| compound | method | remark | energy of substitutional Ar relative to the lowest-energy Ar configuration there [eV] | energy difference between the substitutional Ar–vacancy pair on Rh sites and the most stable state of Ar there [eV] |
|---|---|---|---|---|
| Ar diffusion along the Σ11 (113)[1-10] symmetric tilt grain boundary in fcc Rh | PBEsol | the same calculation in r2SCAN missed its lab check | 0.07 | 0.00 |